Simulation summary

| Crystal | Symmetry | System | Functional | Remark | Result |
|---|---|---|---|---|---|
| lead zirconate titanate 50/50 | R3m | P_O defect, on the 9b site with 1 Zr + 1 Ti + 1 Pb neighbours at a mean 2.19 Å, in the growth that favours it most, with chemical potentials relative to the elements of -3.52 eV for P and -2.49 eV for O | r²SCAN with HSE06 band edges | an unsure finite-size correction; not checked against measurements | formation energy with Fermi level at valence band top (charge +7) -8.81 eV; formation energy with Fermi level in mid gap 4.77 eV |
| silicon carbodiimide nitride | Aea2 | Fe_i defect, with chemical potentials relative to the elements of -0.31 eV for Fe | r²SCAN with HSE06 band edges | a lower state may be missing; the host itself is unstable; the chemical potentials are unsure; an unsure finite-size correction; not checked against measurements | formation energy with Fermi level at valence band top (charge +3) -1.38 eV; formation energy with Fermi level at valence band top (charge -3) 16.69 eV; formation energy with Fermi level at valence band top (charge -4) 23.37 eV |
| alpha-germanium monoselenide | - | Ce substituting for Ge, μ_Ce = 0 eV and μ_Ge = 0 eV, referenced to the elements | r²SCAN+rVV10 with HSE06 band edges | not converged with the cell's size; not checked against measurements | formation energy with Fermi level at valence band top (charge +2) -4.50 eV; formation energy with Fermi level at valence band top (charge +1) -4.70 eV; formation energy with Fermi level in mid gap -4.02 eV |
| Mg3CdTe4 | P-43m | Sn on Te's site, an ordered alloy, with the pure elements as reservoirs | HSE06 hybrid DFT | not checked against measurements | formation energy with Fermi level at valence band top (charge -2) 7.87 eV |
| GaAl3P4 | P-43m | Nb on Ga's site, an ordered alloy, in the growth that favours it most, with chemical potentials relative to the elements of -1.22 eV for Nb and -0.06 eV for Ga | r²SCAN with HSE06 band edges | not checked against measurements | formation energy with Fermi level at valence band top (charge +2) 1.43 eV; formation energy with Fermi level at valence band top (charge +1) 1.84 eV; formation energy with Fermi level at valence band top (charge 0) 2.83 eV; formation energy with Fermi level at valence band top (charge -1) 5.25 eV; formation energy with Fermi level at valence band top (charge -2) 8.18 eV; formation energy with Fermi level in mid gap 2.83 eV |
| Al4Sb3As | P-43m | P_Sb defect, an ordered alloy, in the growth that favours it most, with chemical potentials relative to the elements of -0.98 eV for P and 0 eV for Sb | r²SCAN+rVV10 with HSE06 band edges | not checked against measurements | formation energy with Fermi level at valence band top (charge 0) 0.27 eV; formation energy with Fermi level in mid gap 0.27 eV |
| hafnon (hafnium(IV) silicate) | - | Ti_i defect, in the growth that favours it most, with chemical potentials relative to the elements of -1.25 eV for Ti | r²SCAN with HSE06 band edges | a lower state may be missing; an unsure finite-size correction; not checked against measurements | formation energy with Fermi level at valence band top (charge +4) -9.42 eV; formation energy with Fermi level at valence band top (charge +3) -7.17 eV |
| B-Nb2O5 | C2/c | Br on O's site, on the 4e site with 2 Nb neighbours at a mean 1.93 Å, with the pure elements as reservoirs | HSE06 hybrid DFT | an unsure finite-size correction; not checked against measurements | formation energy with Fermi level at valence band top (charge +7) -7.19 eV |
| zinc-blende ZnTe | - | Si_Te defect, with the pure elements as reservoirs | HSE06 hybrid DFT | not checked against measurements | formation energy with Fermi level at valence band top (charge +1) 3.72 eV |
| cubic La2O3 | Ia-3 | W on La's site, on the 24d site with 6 O neighbours at a mean 2.45 Å, in the growth that favours it most, with chemical potentials relative to the elements of 0 eV for W and -3.49 eV for La | r²SCAN with HSE06 band edges | not checked against measurements | formation energy with Fermi level at valence band top (charge +3) -7.62 eV; formation energy with Fermi level at valence band top (charge +2) -4.42 eV; formation energy with Fermi level at valence band top (charge +1) -0.90 eV; formation energy with Fermi level at valence band top (charge 0) 2.95 eV; formation energy with Fermi level at valence band top (charge -1) 7.25 eV; formation energy with Fermi level at valence band top (charge -2) 11.90 eV |
| Ga7AlAs8 | F-43m | Be_Ga defect, an ordered alloy, on the 4a site with 4 As neighbours at a mean 2.46 Å, in the growth that favours it most, with chemical potentials relative to the elements of -0.1 eV for Be and -0.6 eV for Ga | r²SCAN with HSE06 band edges | not checked against measurements | formation energy with Fermi level at valence band top (charge -1) 0.56 eV; formation energy with Fermi level in mid gap -0.19 eV |
| InAl3P4 | P-43m | Ti_Al defect, an ordered alloy, in the growth that favours it most, with chemical potentials relative to the elements of -2.63 eV for Ti and -1.47 eV for Al | r²SCAN with HSE06 band edges | the defect may not keep this charge in a larger cell; not checked against measurements | formation energy with Fermi level at valence band top (charge -2) 7.00 eV |
| antimonselite (diantimony triselenide) | - | Sc_Sb defect, on the 4c site with 5 Se neighbours at a mean 2.84 Å, in the growth that favours it most, with chemical potentials relative to the elements of -4.23 eV for Sc and 0 eV for Sb | r²SCAN+rVV10 with HSE06 band edges | not checked against measurements | formation energy with Fermi level at valence band top (charge +2) 0.25 eV; formation energy with Fermi level at valence band top (charge 0) 0.63 eV; formation energy with Fermi level in mid gap 0.63 eV |
| wurtzite BeO | P63mc | interstitial Pt, with the pure elements as reservoirs | HSE06 hybrid DFT | a lower state may be missing; a hybrid suits this metal reservoir poorly; not checked against measurements | formation energy with Fermi level at valence band top (charge 0) 11.42 eV; formation energy with Fermi level at valence band top (charge -2) 25.01 eV; formation energy with Fermi level at valence band top (charge -4) 42.23 eV |
| Al2SbAs | P-4m2 | K_Al defect, an ordered alloy, in the growth that favours it most, with chemical potentials relative to the elements of -1.21 eV for K and -0.43 eV for Al | r²SCAN+rVV10 with HSE06 band edges | not converged with the cell's size; the defect may not keep this charge in a larger cell; not checked against measurements | formation energy with Fermi level at valence band top (charge +3) 4.01 eV |
| hafnium zirconate | Cmmm | Be_Zr defect, in the growth that favours it most, with chemical potentials relative to the elements of -4.85 eV for Be and -9.04 eV for Zr | r²SCAN with HSE06 band edges | the host itself is unstable; the chemical potentials are unsure; not checked against measurements | formation energy with Fermi level at valence band top (charge +3) 1.80 eV; formation energy with Fermi level at valence band top (charge +2) 2.50 eV; formation energy with Fermi level at valence band top (charge +1) 3.80 eV; formation energy with Fermi level at valence band top (charge 0) 5.45 eV; formation energy with Fermi level at valence band top (charge -2) 6.86 eV; formation energy with Fermi level in mid gap 1.56 eV |
| CaF2 | Fm-3m | Rh on Ca's site, in the growth that favours it most, with chemical potentials relative to the elements of 0 eV for Rh and -7.88 eV for Ca | r²SCAN with HSE06 band edges | not checked against measurements | formation energy with Fermi level at valence band top (charge +2) -4.65 eV; formation energy with Fermi level at valence band top (charge +1) -2.58 eV; formation energy with Fermi level at valence band top (charge 0) 0.74 eV; formation energy with Fermi level at valence band top (charge -1) 7.11 eV; formation energy with Fermi level at valence band top (charge -2) 15.30 eV; formation energy with Fermi level in mid gap 0.74 eV |
| In3AlAs4 | P-43m | Li on Al's site, an ordered alloy, with the pure elements as reservoirs | HSE06 hybrid DFT | not converged with the cell's size; not checked against measurements | formation energy with Fermi level at valence band top (charge -1) 2.52 eV |
| α-diarsenic triselenide | - | Pd_As defect, on the 4e site with 3 Se neighbours at a mean 2.42 Å, in the growth that favours it most, with chemical potentials relative to the elements of -0.87 eV for Pd and -0.27 eV for As | r²SCAN+rVV10 with HSE06 band edges | not converged with the cell's size; not checked against measurements | formation energy with Fermi level at valence band top (charge +2) 1.27 eV |
| Ge4Se3S | P-1 | Ti_i defect, an ordered alloy, with chemical potentials relative to the elements of 0 eV for Ti | r²SCAN+rVV10 with HSE06 band edges | a lower state may be missing; not checked against measurements | formation energy with Fermi level at valence band top (charge -2) 3.00 eV; formation energy with Fermi level in mid gap 0.26 eV |
| B4C | Cm | Se on C's site, on the 2a site with 6 B neighbours at a mean 1.74 Å, in the growth that favours it most, with chemical potentials relative to the elements of -0.64 eV for Se and -0.55 eV for C | r²SCAN with HSE06 band edges | not converged with the cell's size; not checked against measurements | formation energy with Fermi level at valence band top (charge +2) 1.96 eV; formation energy with Fermi level at valence band top (charge +1) 4.24 eV; formation energy with Fermi level at valence band top (charge 0) 6.08 eV; formation energy with Fermi level at valence band top (charge -1) 9.35 eV; formation energy with Fermi level at valence band top (charge -2) 12.62 eV; formation energy with Fermi level in mid gap 5.76 eV |
| Ge4SeS3 | P-1 | Hf_Ge defect, an ordered alloy, on the 2i site with 3 S neighbours at a mean 2.44 Å, in the growth that favours it most, with chemical potentials relative to the elements of -4.21 eV for Hf and 0 eV for Ge | r²SCAN+rVV10 with HSE06 band edges | not checked against measurements | formation energy with Fermi level at valence band top (charge +2) 1.27 eV; formation energy with Fermi level at valence band top (charge +1) 2.10 eV; formation energy with Fermi level at valence band top (charge 0) 3.57 eV; formation energy with Fermi level in mid gap 2.89 eV |
| corundum-type gallium sesquioxide | - | Pd_i defect, in the growth that favours it most, with chemical potentials relative to the elements of 0 eV for Pd | r²SCAN with HSE06 band edges | a lower state may be missing; not checked against measurements | formation energy with Fermi level at valence band top (charge +2) -0.18 eV; formation energy with Fermi level at valence band top (charge +1) 3.21 eV; formation energy with Fermi level at valence band top (charge 0) 6.73 eV; formation energy with Fermi level in mid gap 4.46 eV |
| 2H-MoSe2 | P63/mmc | interstitial Pd, in the growth that favours it most, with chemical potentials relative to the elements of -0.02 eV for Pd | r²SCAN+rVV10 with HSE06 band edges | a lower state may be missing; the defect may not keep this charge in a larger cell; not checked against measurements | formation energy with Fermi level at valence band top (charge +2) 1.78 eV; formation energy with Fermi level at valence band top (charge +1) 1.49 eV |
| rock-salt lead monoselenide | - | Cu_Pb defect, in the growth that favours it most, with chemical potentials relative to the elements of -0.16 eV for Cu and -1.11 eV for Pb | r²SCAN+rVV10 with HSE06 band edges + a hydrogenic model with r²SCAN's band mass | not checked against measurements | formation energy with Fermi level at valence band top (charge 0) 0.86 eV |
| ordered Ge0.25Si0.75 | P-4m2, no. 115 | Ce on the Ge site, an ordered alloy, with chemical potentials relative to the elements of 0 eV for Ce and 0 eV for Ge | r²SCAN with HSE06 band edges | not converged with the cell's size; not checked against measurements | formation energy with Fermi level at valence band top (charge +1) 1.99 eV; formation energy with Fermi level at valence band top (charge 0) 2.46 eV; formation energy with Fermi level at valence band top (charge -1) 3.02 eV; formation energy with Fermi level at valence band top (charge -2) 4.52 eV; formation energy with Fermi level in mid gap 2.45 eV |
| cristobalite-like GeSe2 | I-42d | Bi on Se's site, in the growth that favours it most, with chemical potentials relative to the elements of -0.46 eV for Bi and -0.42 eV for Se | r²SCAN+rVV10 with HSE06 band edges | not converged with the cell's size; an unsure finite-size correction; not checked against measurements | formation energy with Fermi level at valence band top (charge +3) 0.30 eV |
| monoclinic HfO2 | P21/c | interstitial C, with the pure elements as reservoirs | HSE06 hybrid DFT | a lower state may be missing; not checked against measurements | formation energy with Fermi level at valence band top (charge -2) 13.44 eV |
| MgAl2O4 spinel | Fd-3m | Pd on Mg's site, in the growth that favours it most, with chemical potentials relative to the elements of -0.09 eV for Pd and -5.14 eV for Mg | r²SCAN with HSE06 band edges | not checked against measurements | formation energy with Fermi level at valence band top (charge +2) -0.93 eV; formation energy with Fermi level at valence band top (charge +1) -0.25 eV; formation energy with Fermi level at valence band top (charge 0) 2.40 eV; formation energy with Fermi level at valence band top (charge -1) 6.78 eV; formation energy with Fermi level at valence band top (charge -2) 12.82 eV; formation energy with Fermi level in mid gap 2.40 eV |
| cubic diamond (carbon) | - | I_C defect, in the growth that favours it most, with chemical potentials relative to the elements of -1.06 eV for I and 0.12 eV for C | r²SCAN with HSE06 band edges | not converged with the cell's size; not checked against measurements | formation energy with Fermi level at valence band top (charge -2) 34.27 eV |
| InAl3As4 | P-43m | Pd_In defect, an ordered alloy, in the growth that favours it most, with chemical potentials relative to the elements of -0.75 eV for Pd and -0.64 eV for In | r²SCAN with HSE06 band edges | not checked against measurements | formation energy with Fermi level at valence band top (charge +2) 1.79 eV; formation energy with Fermi level at valence band top (charge +1) 1.84 eV; formation energy with Fermi level at valence band top (charge 0) 2.25 eV; formation energy with Fermi level at valence band top (charge -1) 3.20 eV; formation energy with Fermi level at valence band top (charge -2) 4.86 eV; formation energy with Fermi level in mid gap 2.12 eV |
| inverse spinel dizinc stannate | P4122 | Na_Sn defect, in the growth that favours it most, with chemical potentials relative to the elements of -2.42 eV for Na and -3.41 eV for Sn | r²SCAN with HSE06 band edges | an unsure finite-size correction; not checked against measurements | formation energy with Fermi level at valence band top (charge -3) 10.52 eV |